According to DFT-r2SCAN, TaRu3Ge2 [P4/mmm] (uniaxial [001] strain of +1.6%) has a lowest optical-branch frequency at the BZ center (negative for an imaginary mode) of 77.88 cm⁻¹.
At the B1WC level, Ag2ZrF6 [P-31m] shows a V/N of 16 Å³ per atom.
At the DFT-PBEsol level, Ga2AlP2As [Imm2] shows a hole effective mass (harmonic mean over directions) of 0.242 m_e, a G_VRH of 47.44 GPa, a modulus of elasticity (Hill average) of 119.0 GPa, a Hill-averaged Poisson ratio of 0.254 and an empirical-model Hv of 7.164 GPa.
According to DFT-PBEsol, Nb4WC2N3 [P-6m2] has a formation energy per atom of -0.9 eV atom⁻¹.
According to DFT-HSE06, W3Se2Te4 [P-6m2] (-1.6% uniaxial strain along [0001]) has a theoretical electronic band gap of 0.6 eV.
At the r2SCAN+rVV10 level, LaCoNiB2 [I-4m2] shows a formation energy per atom of -0.4 eV atom⁻¹.
At the DFT-HSE06 level, Hf2Ta3Rh [R-3m] (remark: doubtful: it includes the strain energy of another functional's geometry) shows a formation energy per atom of -0.4 eV atom⁻¹.
At the DFT-PBEsol level, silver(III) oxide (Ag2O3) [Fdd2] (-3% equibiaxial strain in (100), other strain components zero) shows a lowest optical-branch frequency at the BZ center (negative for an imaginary mode) of 105.0 cm⁻¹.
At the DFT-r2SCAN level, Al2SbAs [P4/mmm] (+2.4% uniaxial strain along [110], other dimensions held) shows a lowest optical-branch frequency at the BZ center (negative for an imaginary mode) of -121.2 cm⁻¹.
At the TASK level, tin disulfide (SnS2) [R-3m] shows a theoretical electronic band gap of 1.9 eV. Experiment gives SnS2 (berndtite, P-3m1) a band gap of 2.1 eV.
At the PET-OMAD-S (machine-learned potential) level, CuHf3N4 [Pm-3m] shows a formation energy per atom of -1.4 eV atom⁻¹.
According to optB88-vdW, Nb7Au [P4/mmm] has a density of states N(E) averaged over approximately EF ± 0.2 eV of 0.929 states/eV per atom.